Calculations on CaGaIn (space group P63/mmc, hexagonal) with r²SCAN (remark: doubtful: it relaxed to a cell whose proportions differ from the given one's by over 8%) yield a theoretical band gap of 0.00 eV.
With HSE06, we obtain for Cd4SnO5 (space group I4, tetragonal) a theoretical band gap of 1.79 eV.
Calculations on LaIr2Zn2 (space group I4/mmm) (+5.4% shear strain between [100] and [001]) with HSE06 yield a theoretical band gap of 0.00 eV.
Calculations on Li3MoO3H3 (space group R3, rhombohedral) with HSE06 yield a theoretical band gap of 4.24 eV.
With HSE06, we obtain for Ta5CN4 (space group R-3m, rhombohedral) (at a pressure of 6 GPa) a theoretical band gap of 0.00 eV.
With TASK, we obtain for Mg3TaO4 (space group Cmmm) (remark: doubtful: a missing or small moment may come from starting with too little spin, or none) a theoretical band gap of 0.00 eV.
With HSE06, we obtain for Ag3SbO4 (space group C2/c, monoclinic) a theoretical band gap of 0.80 eV.
Calculations on Rb8AgAuBr6 (space group Immm, orthorhombic) (lattice parameters set to Cs8AgAuBr6 values) with r²SCAN yield a theoretical band gap of 2.50 eV.